Crystal; Space group; Case; Method; Mean atomic volume [Å³ per atom]
Sn3SeTe2; P-3m1; -1% uniaxial strain parallel to [0001]; PET-OMAD-S (machine-learned potential); 29